crystal	space group	theory	Si–neighbour distance averaged over the 3 closest atoms [angstrom]	Ge–neighbour distance averaged over the 3 closest atoms [angstrom]
SiGe₄C₇	Cm	r²SCAN	2.542	1.990